Formula, Space group, Functional, Result
Mg2HgSn2S5, I4/mmm, PET-OMat-S (machine-learned potential), enthalpy of formation -0.7 eV atom⁻¹
TaReS4, P-6m2, PBE+D3(BJ), density of states N(E) averaged over approximately E_F ± 0.2 eV 0.676 states/eV per atom; degree of spin polarisation around E_F 11.25 %; maximum local spin moment 0.249 μB
Al₃AsS₃, R3m, r²SCAN, enthalpy of formation -0.1 eV atom⁻¹
KLiMn3O6, C2, PBE+U, hole effective mass (harmonic mean over directions) 2.500 m_0; maximum local spin moment 3.796 μB